Computed values

PBE+U run on Cs2LiFeF6 in P-3m1, #164 finished: bulk modulus = 26 GPa
MACE-MPA-0 (machine-learned potential) run on Ni6CdAlC2 in P4/mmm, #123 finished: bulk modulus = 179 GPa
optB88-vdW run on HfC in Fm-3m, #225, cell parameters taken from TaC finished: bulk modulus = 373 GPa; vs observed: unstrained HfC (Fm-3m): bulk modulus = 241 GPa (298 K)
LDA run on ordered In0.25Ga0.75Te in P3m1, #156 finished: bulk modulus = 27 GPa